Calculations on Mg substituting for In (site 3 of 6) in In6AlAs4Sb3 (Cm) (1 in 18) with r2SCAN yield a calculated energy gap between occupied and unoccupied states of 0.000 eV.
With PBEsol, we obtain for neutral tin on the selenium site (site 4 of 4) in Pb₇SnSe₈ (P-1) (32 atoms/cell) a calculated energy gap between occupied and unoccupied states of 0.000 eV.
Calculations on rhenium substituting for niobium in BaNb₂O₆ (barium metaniobate) (Pbam) (on 1 of 8 sublattice sites) with DD-RSH-CAM yield a calculated energy gap between occupied and unoccupied states of 2.663 eV and a M_tot per cell of 2 Bohr magnetons.
With WC, we obtain for As substituting for N in Ca2NiN2 (I4/mmm) (1 in 12) a calculated energy gap between occupied and unoccupied states of 0.032 eV.